## rhombohedral Nb4Se7S (No. 160)
r2SCAN+D3(BJ) results
density of states within about 0.4 eV of the Fermi level: 0.659 states/eV per atom
highest zone-centre vibration of the computed cell: 352.4 cm⁻¹